Crystal	Symmetry	Case	Functional	Calculated electronic band gap [eV]	measured
Li2TaBiO6	R3	-	PBEsol	1.65	-
AgCuAl2Te4	I-4	+3% biaxial strain in the (100) plane	GW (G0W0@HSE06)	2.08	-
MgCa₂O₃	Immm, No. 71	-	vdW-DF-cx	4.19	-
LiNa₂Sb	Fm3̄m, No. 225	-	PBE0-1/3	2.11	-
BiCdCs	P4/nmm, No. 129	-	HSE06	0.00	-
AgLiPdY₃	I4/mmm, No. 139	-	SCAN	0.00	-
2-manganese tetraphosphide	P1̄, No. 2	+2% biaxial strain in the (010) plane	HSE06	1.57	unstrained MnP4 (monoclinic 8-layer (8L), C2/c): band gap = 0.28 eV (single crystal, thermal gap, twice the resistivity activation energy, resistivity vs temperature)
Sr2CaO3	P-3m1	+1% biaxial strain in the (0001) plane, other dimensions held	M06	5.57	-
Ga3AlP2Sb2	Cmm2	+4.5% uniaxial strain along [001]	rVV10+SOC	0.00	-
AlGaInAs₃	P3m1, No. 156	-	HSE06	1.03	-
BiSbIn₂S₆	Pm, No. 6	-	HSE06	1.55	-
zirconium diselenide	R3̄m, No. 166	-1.5% biaxial strain in the (0001) plane	rev-vdW-DF2	0.00	unstrained ZrSe2 (1T, P-3m1): band gap = 1.1 eV
Sb4O2S2TeSe	Cm	-	DD-r2SCANH	1.33	-
AlSc₂Y₃N₆	P3m1, No. 156	-	LDA	0.00	-
PbBaS₂	Pm, No. 6	-	DD-PBE0+SOC	1.50	-
Ti2InAlC	P4/mmm	on the lattice of Sc2InAlC	PBEsol+DMFT	0.00	-
YRhC2	Amm2	-	r²SCAN	0.00	-
CsRbCd2P2	P4mm	on the lattice of CsRbCd2As2	evGW0@PBEsol	0.94	-
PtWZr₆	I4/mmm, No. 139	at 1.5 GPa	PBEsol	0.00	-
PbB₂SiO₆	R3̄, No. 148	-	PBEsol	4.44	-
MoNbN	P4/nmm, No. 129	-	HSE12+SOC	0.00	-
K₅RbP₂	P3m1, No. 156	-1.5% biaxial strain in the (0001) plane	r²SCAN	0.54	-
Zn₄Ti₃Hf	I4/mmm, No. 139	-	vdW-DF2	0.00	-
Al₃Ga₄N₅As₂	Cm, No. 8	-	PBEsol	0.00	-
YLaO₂H₂	P4̄m2, No. 115	-	PBEsol	3.01	-
Y₄C₂SbAs	P6̄m2, No. 187	-	HSE06	0.00	-
PtZrHfN	P6̄m2, No. 187	-	HSE06	0.00	-
alpha-strontium metasilicate	C2/c, No. 15	+3.6% biaxial strain in the (001) plane, other dimensions held	LDA	4.28	-
CuSrO₆I	P312, No. 149	+1.5% uniaxial strain along [1-100], other dimensions held	PBEsol+DMFT	2.31	-
Cd₃MgSeTe₃	P3m1, No. 156	+0.75% uniaxial strain along [11-20]	HSEsol	1.34	-
Sc₂SiTe	R3m, No. 160	-	MS0	0.00	-
TlY₂RbTe₄	P6̄m2, No. 187	-	HSE06	1.77	-